DFT results

## trigonal Ba3CuTe2O9 (P-3m1, #164)
r²SCAN results
Te–O nearest-neighbor distance: 1.94 Å
Cu–O nearest-neighbor distance: 2.17 Å
Ba–O nearest-neighbor distance: 2.92 Å

## LiMn5CoP4 (Amm2)
r²SCAN results
Co–P nearest-neighbor distance: 2.20 Å
Mn–P nearest-neighbor distance: 2.27 Å
Li–P nearest-neighbor distance: 2.65 Å